Calculated properties

hexagonal ZrMoTe4 (P-6m2) was studied in r2SCAN+rVV10, where its enthalpy of formation equals -0.56 eV/atom.